Calculated properties

We ran harmonic transition-state theory on RPBE//rev-vdW-DF2 on the conversion of adsorbed CF3C(O)2CHC(CF3)O and adsorbed oxygen into adsorbed CF3C(O)2CC(CF3)O and adsorbed OH on Ir(100) and found that its base-10 logarithm of the per-site forward rate constant in s⁻¹ at 200 °C and unit coverages is 5.3, its base-10 logarithm of the per-site forward rate constant in s⁻¹ at 300 °C and unit coverages is 6.7, its base-10 logarithm of the per-site forward rate constant in s⁻¹ at 400 °C and unit coverages is 7.6 and its log10 of the reverse rate coefficient in s⁻¹ per surface site at 300 °C, for unit coverages of the reacting species is 4.4.
When the reaction Ru(acac)2(CO)2* + O* → Ru(CH3C(O)CHC(CH2)O)(acac)(CO)2* + OH* on Ru(10-15) (acac: acetylacetonate) is calculated with harmonic transition-state theory on r2SCAN+rVV10//rev-vdW-DF2 (remark: the same calculation in rev-vdW-DF2 missed its lab check on barriers; a lower path, on which other bonds change too, may exist; the barrier may be far too high, as the path may not begin at the reactant's lowest pose), the base-10 logarithm of the per-site forward rate constant in s⁻¹ at 200 °C and unit coverages is -1.5 and the base-10 logarithm of the per-site forward rate constant in s⁻¹ at 300 °C and unit coverages is 1.0.
When the elementary step Rh(acac)* + O* → Rh(CH3C(O)CHC(CH2)O)* + OH* on the Rh(100) surface (acac: acetylacetonate) is calculated with harmonic transition-state theory on r2SCAN+rVV10//rev-vdW-DF2 (remark: the same calculation in rev-vdW-DF2 missed its lab check on barriers), the base-10 logarithm of the per-site forward rate constant in s⁻¹ at 200 °C and unit coverages is 1.2, the base-10 logarithm of the per-site forward rate constant in s⁻¹ at 300 °C and unit coverages is 3.2, the base-10 logarithm of the per-site forward rate constant in s⁻¹ at 400 °C and unit coverages is 4.7 and the log10 of the reverse rate coefficient in s⁻¹ per surface site at 300 °C, for unit coverages of the reacting species is 0.1.